When trigonal Mg2 O3 Zn1 [P-3m1] (under +1.2% of biaxial strain in the (0001) plane ({111} on the underlying cubic axes)) is calculated with HSE06@PBE, the calculated widest DOS gap near the Fermi level E_F is 5.170 eV and the calculated HOMO-LUMO gap is 5.170 eV.
When a Se_I center in rhombohedral Ca2 I1 P1 [R-3m] (14.3% Se) is calculated with DFT (r2SCAN) (remark: doubtful: the moment doesn't fit the electron count, so bands are partly filled on this k-mesh), the calculated widest DOS gap near the Fermi level E_F is 1.786 eV and the calculated HOMO-LUMO gap is 0.000 eV.
We ran HSEsol on Br substituting for Se in SiSeS [Pban] (1 in 16) (remark: doubtful) and found that its calculated widest DOS gap near the Fermi level E_F is 1.578 eV.
When a V_O[0] center (next to 3 Al and 1 Zn) in rhombohedral Al3 Ga1 O8 Zn2 [R-3m] (28-atom cell) is calculated with BLYP, the calculated widest DOS gap near the Fermi level E_F is 1.852 eV and the calculated HOMO-LUMO gap is 1.852 eV.
We ran HSE06@PBE on monoclinic Al2Se3 (aluminum selenide) [Cc] and found that its calculated widest DOS gap near the Fermi level E_F is 2.846 eV and its calculated HOMO-LUMO gap is 2.846 eV. Measurements on it find a band gap of 3.1 eV (α, monoclinic).
We ran HSE06@PBE on boehmite (HAlO2) [Cmc2_1] (under +0.8% of biaxial strain in the (010) plane) and found that its calculated widest DOS gap near the Fermi level E_F is 7.181 eV and its calculated HOMO-LUMO gap is 7.181 eV.
When a H_i[0] center in CaCl2-type silica [Pnnm] (under +0.8% of biaxial strain in the (100) plane, 24-atom cell) is calculated with DFT-PBE, the calculated widest DOS gap near the Fermi level E_F is 5.173 eV and the calculated HOMO-LUMO gap is 0.000 eV. Experiment gives undoped SiO2 (quartz, P3121) a band gap of 9.0 eV (approximate).
We ran HSEsol on V substituting for Mo (site 3 of 3) in WMo3S4Se4 [Cm] (8.33% V) and found that its calculated widest DOS gap near the Fermi level E_F is 0.941 eV and its calculated HOMO-LUMO gap is 0.000 eV.
We ran LAK on a Br_i[0] center in hexagonal Br1 Cl2 K3 [P-6m2] (24-atom cell) and found that its calculated widest DOS gap near the Fermi level E_F is 3.239 eV and its calculated HOMO-LUMO gap is 0.000 eV.
We ran HSE03 on calcite-type gallium borate [R-3c] and found that its calculated widest DOS gap near the Fermi level E_F is 5.921 eV and its calculated HOMO-LUMO gap is 5.921 eV.
When a Sc_Ti center in trigonal C6 Si5 Ti1 [P3m1] (1 in 4) is calculated with hybrid DFT (HSE06), the calculated widest DOS gap near the Fermi level E_F is 1.260 eV, the calculated HOMO-LUMO gap is 0.319 eV, the total magnetic moment per cell is 1 μB and the largest local magnetic moment (spin contribution) is 0.300 μB.
When a neutral Ge-on-Mg antisite in MgZnSiGeO6 [R3] (40-atom cell) is calculated with HSE06@PBE, the calculated widest DOS gap near the Fermi level E_F is 2.925 eV and the calculated HOMO-LUMO gap is 2.925 eV.